Computed values

r2SCAN predicts that Sc2GeO5 in C2/c has an energy separation ΔE to the next valence band of 0.06 eV.